{"compound": "orthorhombic Li7Ba2NiN4", "space_group": "Imm2, #44", "method": "a learned potential, on slabs that it relaxed and DFT didn't", "mean surface energy γ of the equilibrium morphology (slabs relaxed by ML force field, not by DFT) [J m⁻²]": 0.77, "percentage area of the dominant form in the equilibrium habit, from slabs optimised with a machine-learned interatomic potential and not DFT [%]": 26, "Wulff shape flatness (MLIP-relaxed slabs, no DFT relaxation)": 1.579, "elongation of the Wulff construction from slabs optimized with a machine learning interatomic potential but not with DFT": 1.12, "sphericity Ψ of the Wulff construction from slabs optimized with a machine-learned interatomic potential and not with DFT": 0.90}
{"compound": "columbite-(Mn) (MnNb2O6)", "method": "a learned potential, on slabs that it relaxed and DFT didn't", "mean surface energy γ of the equilibrium morphology (slabs relaxed by ML force field, not by DFT) [J m⁻²]": 1.19, "percentage area of the dominant form in the equilibrium habit, from slabs optimised with a machine-learned interatomic potential and not DFT [%]": 32, "Wulff shape flatness (MLIP-relaxed slabs, no DFT relaxation)": 1.09, "elongation of the Wulff construction from slabs optimized with a machine learning interatomic potential but not with DFT": 1.09, "sphericity Ψ of the Wulff construction from slabs optimized with a machine-learned interatomic potential and not with DFT": 0.95}